With one-shot HSE06 on r2SCAN+rVV10 orbitals and geometries, we obtain for a freestanding (001)-oriented HfO2 thin film 6 cation layers thick, cut from the ferroelectric orthorhombic Pca2_1 phase (P ∥ c, 1×2 lateral cell, 2 OH⁻ on the positive end and 2 H⁺ on the negative end, 1 Hf replaced by Al and 1 O replaced by F per 52 Å² cell, dopants in the central layers) (remark: not checked against measurements; includes a rearrangement of a face) a doping energy per Al atom with corundum Al2O3 and HF as reservoirs, forming monoclinic HfO2 and H2O of -0.356 eV per Al.
Calculations on a freestanding ZrO2 membrane with (101) faces and 6 cation layers, derived from the tetragonal P42/nmc polymorph (indexed on a 3.6 × 3.6 × 5.2 Å cell, with 2 H2O taken up on each face, doped with 2 Al for Zr and 1 O vacancy per 45 Å² cell, dopants in the second cation layer) with r2SCAN+rVV10 (remark: not checked against measurements; includes a lasting rearrangement of the host) yield an E_sol (α-Al2O3 and m-ZrO2 references) of 0.877 eV per Al.